Calculated properties

Calculations on ferroelectric LiTaO3 (R3c) (+0.75% biaxial strain in the (0001) plane) with DFT-PBEsol yield an energy relative to the unstrained cell of 0.628 meV/atom and a mean in-plane stress, positive in tension of 1.713 GPa.
Calculations on In2Ga2AlSb5 (F222) with DFT-r2SCAN yield a density of 5.311 g/cm³ and a mean distance to the nearest neighbour of 2.708 Å.
With DFT-PBE, we obtain for CsCuI3 (P63/mmc) a density of states within about 0.2 eV of the Fermi level of 0.979 states/eV per atom.
With DFT-PBEsol, we obtain for Cs2Pb2Br3I3 (Cmmm) (under biaxial strain of +1.5% in the (010) plane) a lattice constant a of 12.39 Å, a lattice constant b of 12.56 Å, a lattice constant c of 5.923 Å, a density of 4.687 g/cm³, a mean distance to the nearest neighbour of 3.186 Å and a shortest distance from Br to its first shell of neighbours of 2.984 Å.